Crystal & Space group & System & Theory & Remark & Result \\
\hline
grossite Al$_4$CaO$_7$(001) slab & - & 2 O termination above O, from the bulk band edges & hybrid DFT (HSE06) & - & electron affinity 3.0 eV \\
ordered InAs$_{0.5}$P$_{0.5}$(101) slab & No. 122 & a half-occupied layer of As termination above In, from the bulk band edges & hybrid DFT (HSE06) & - & electron affinity 4.0 eV \\
K6Co2O5 & P42/mnm & (110) surface, ending in K over K6Co2O6, from the bulk band edges & hybrid DFT (HSE06) & - & ionization energy 2.7 eV \\
zinc blende AlAs & - & O interstitial migration, neutral charge state & hybrid DFT (HSE06) & The program warned of excitonic_instability at the lowest form or on the highest hop, so an electronic state may not be the lowest & migration barrier (in all three dimensions) 1.60 eV \\
Sr$_4$RhO$_6$ (strontium rhodium oxide) & No. 167 & (02$\bar{2}$1) surface, O termination above O, Sr$_2$O (out of Sr$_2$O$_2$) and O, from the bulk band edges & DFT (r2SCAN) & - & electron affinity 3.8 eV \\
wurtzite BeO & P63mc & S on O's site & hybrid DFT (HSE06) & further charges may be stable & transition level above valence band (+4/+2) 0.51 eV; transition level below conduction band (+4/+2) 9.07 eV; transition level above valence band (+2/+1) 1.50 eV; transition level below conduction band (+2/+1) 8.07 eV; transition level above valence band (+1/0) 1.57 eV; transition level below conduction band (+1/0) 8.01 eV \\
C15 Fe$_2$Gd(100) slab & No. 227 & a half-occupied layer of Gd termination above 2 Fe & DFT (r2SCAN) & - & work function 3.1 eV \\
Sc$_{11}$Nb$_3$O$_{24}$ (scandium niobium oxide) & No. 1 & vacancy on the O sublattice, 1a (0.31, 0.76, 0.12) & hybrid DFT (HSE06) & further charges may be stable & transition level above valence band (+2/+1) 3.62 eV; transition level below conduction band (+2/+1) 0.91 eV; transition level above valence band (+1/0) 4.14 eV; transition level below conduction band (+1/0) 0.38 eV \\